PbSnZnSe3 [I4mm], at 1 GPa by v2-sregTM (remark: doubtful: the average over energy may be far from the value at the Fermi level itself, and can even change the other way) → mean density of states in a window of roughly ±0.2 eV centred on E$_{F}$ 0.111 states/eV per atom
BiOF [R$\bar{3}$m, #166], shear strain of +4.5% between the [1$\bar{1}$00] and [0001] directions by HSE06+D3 → calculated minimum direct band gap 4.465 eV, elastic strain energy 3.348 meV atom⁻¹, shear stress component 1.512 GPa [measured: unstrained BiOF (matlockite (PbFCl) type, P4/nmm): band gap = 3.6 eV]
lanthanum yttrium indium oxide (La$_{2}$Y$_{2}$In$_{2}$O) [I4/mmm, #139] by optB86b-vdW → ΔH$_{f}$ -1.27 eV per atom
magnesium bismuth oxide (MgBi$_{2}$O$_{4}$) [C2/m, #12], lattice parameters set to CdBi$_{2}$O$_{4}$ values by PBEsol+D3(BJ) → calculated bandgap energy 1.48 eV